Computed values

AlDyCO (space group R-3m), spin-paired calculation by r2SCAN → formation energy -1.9 eV per atom
TlHg2Ba (space group Fm-3m), spin-paired calculation by r2SCAN → formation energy -0.5 eV per atom